DFT results

With optPBE-vdW, we obtain for Ti3ZrRu4 [Pmmm] a formation enthalpy of -0.71 eV/atom.
Calculations on SrMg2In [F-43m] with DFT-LDA yield a formation enthalpy of -0.24 eV/atom.
With PET-OMAD-S (machine-learned potential), we obtain for Ba3Zn2 [P-3m1] a formation enthalpy of -0.06 eV/atom.
Calculations on LaCu2BiO2Se2 [P4mm] with r2SCAN meta-GGA yield a formation enthalpy of -1.47 eV/atom.
With r2SCAN+rVV10, we obtain for ScBiO2I2 [P4mm] a formation enthalpy of -2.06 eV/atom.
With HSE06 hybrid DFT, we obtain for MnHfF6 [R-3] a formation enthalpy of -3.60 eV/atom.
With r2SCAN meta-GGA, we obtain for HfRhPtIn [I-4m2] a formation enthalpy of -0.87 eV/atom.
With RPA@r2SCAN, we obtain for SrPH [R3m] a formation enthalpy of -0.87 eV/atom.
With GGA-PBEsol, we obtain for Hg7SeTe6 [R3m] a formation enthalpy of -0.15 eV/atom.
Calculations on AgCuHgGeSe4 [I-4] with N12 yield a formation enthalpy of -0.20 eV/atom.
Calculations on La4Pt2Cu5Ag [Fmm2] with WC (remark: doubtful: it includes the strain energy of another functional's geometry) yield a formation enthalpy of -0.40 eV/atom.
With r2SCAN meta-GGA, we obtain for TaNi6In [P4/mmm] a formation enthalpy of -0.24 eV/atom.
Calculations on Mg2Y2HgAu3 [I4mm] with r2SCAN meta-GGA yield a formation enthalpy of -0.68 eV/atom.
With PET-OMat-S (machine-learned potential), we obtain for Rh2ZnIn [P4/mmm] a formation enthalpy of -0.42 eV/atom.
Calculations on SrCoO6I [P312] with MS2 yield a formation enthalpy of -1.59 eV/atom.
Calculations on NaLiTeO4 [I-4] with PBEsol+D3 (remark: doubtful: it relaxed to a cell whose proportions differ from the given one's by over 8%) yield a formation enthalpy of -1.45 eV/atom.
With r2SCAN meta-GGA, we obtain for KAgAlF6 [C2] a formation enthalpy of -2.79 eV/atom.
With HSE06 hybrid DFT, we obtain for AgCu2Sn2 [P-6m2] (remark: doubtful: it includes the strain energy of another functional's geometry) a formation enthalpy of 0.20 eV/atom.
With vdW-DF-cx, we obtain for WHfSi2 [Imm2] (remark: doubtful: it includes the strain energy of another functional's geometry) a formation enthalpy of -0.24 eV/atom.
With DFT-LDA, we obtain for Mg2AsN3 [Cmc21] a formation enthalpy of -0.75 eV/atom.
With SCAN+rVV10, we obtain for TaNbSiC3 [P3m1] a formation enthalpy of 0.01 eV/atom.
With PBEsol+D3, we obtain for GaSiCN [P3m1] (remark: doubtful: it includes the strain energy of another functional's geometry) a formation enthalpy of -0.58 eV/atom.
Calculations on Ca2GeI6 [R-3m] with r2SCAN+D3(BJ) yield a formation enthalpy of -1.59 eV/atom.
With rVV10, we obtain for GeHgSe2 [R3m] a formation enthalpy of -0.03 eV/atom.